Simulation summary

According to PET-OMat-S (machine-learned potential), Nb$_{2}$Sn$_{2}$Te$_{5}$SSe$_{2}$ (Cm) (remark: doubtful: it includes the strain energy of another functional's geometry) has an energy of mixing from NbSnS3Se and NbSnTe3Se in the Pm structure of -0.986 meV/atom.